DFT results

With r²SCAN, we obtain for the (010) surface of CoCu4Al5 (C2/m) (t_film = 8.0 Å) a workfunction of 4.76 eV.
Calculations on a (101) film of TaAu (about 12 Å thick ({111} on the underlying cubic axes), with Nb for the outermost Ta) with r²SCAN yield a workfunction of 4.54 eV.
With r²SCAN+D3(BJ)-ATM, we obtain for the (11-20) surface of HfTaVC2 (R3m) (6.2 Å film) a workfunction of 3.33 eV.
With r²SCAN+D3(BJ)-ATM, we obtain for a 2D sheet of HfTaSe2Te2 (C2/m) (1-layer) (remark: doubtful) a workfunction of 4.79 eV.
Calculations on the (110) surface of AgSnBi (I4mm) (t_film = 11.9 Å) with PBEsol yield a workfunction of 4.12 eV.
Calculations on the (0001) surface of Pt8Ag (P-31m) (6.8 Å film) with MS1 yield a workfunction of 5.77 eV.
With HSE06, we obtain for the (010) surface of Ca2AlSi (Amm2) (t_film = 19.9 Å) a workfunction of 3.39 eV.
With r²SCAN, we obtain for the (010) surface of Fe3Al2 (Fdd2) (t_film = 9.2 Å) a workfunction of 4.39 eV.
Calculations on the (110) surface of MgHf2In3 (P4/mmm) (4.4 Å film) with LDA yield a workfunction of 4.20 eV.
With HSE06, we obtain for the (110) surface of Ta2WMo (P4/mmm) (t_film = 9.1 Å) a workfunction of 4.87 eV.
Calculations on the (110) surface of La3Ir3Ga2 (Cmcm) (t_film = 7.8 Å) with r²SCAN yield a workfunction of 2.65 eV.
Calculations on the (010) surface of Nb2NiAs (P2_1/m) (t_film = 7.2 Å) with r²SCAN yield a workfunction of 3.89 eV.